Calculated properties

At the PBEsol level, W2Ru2CN in Pm shows a bulk modulus of 317 GPa.

At the RPA@r2SCAN level, KBaBi in F-43m shows a formation energy of -0.8 eV/atom.

At the PBEsol level, YNi2Si2 in I4/mmm shows a density of states within about 0.2 eV of the Fermi level of 0.619 states/eV per atom.

According to HSE06, InAl3P3Sb in Pmm2 (+3% biaxial strain in the (001) plane) has a lowest optical phonon at the zone centre (negative if imaginary) of 69.49 cm⁻¹.

At the HSE06 level, Sr2MgI6 in C2/m shows a calculated band gap of 4.2 eV.

At the RS-DDH level, KInO2 in R3m shows a calculated smallest direct gap of 4.550 eV.

According to PET-OMat-S (machine-learned potential), ilmenite cadmium metastannate in R-3 has a volume of 14 Å³/atom.

At the SG4 level, Zr2Nb2CN in P2/m shows a volume of 15 Å³/atom.

At the PBEsol level, Y2HfN3 in P-3m1 shows an elastic constant C33 of 396.5 GPa, an elastic constant C44 of 161.3 GPa, a Poisson's ratio (Hill average) of 0.206, a longitudinal speed of sound in a polycrystal of 6.968 km/s, a transverse speed of sound in a polycrystal of 4.239 km/s and an elastic Debye temperature of 590.9 K.

According to rVV10, In2GaTeSe2 in P3m1 (uniaxial [11-20] strain of +1.6%) has a lowest optical phonon at the zone centre (negative if imaginary) of 13.86 cm⁻¹.

According to PBEsol, V2BC in Amm2 has a formation energy of -0.6 eV/atom.

According to r2SCAN, RuCu3 in Cmmm (remark: without LO-TO splitting) has a highest zone-center phonon frequency of 268 cm-1.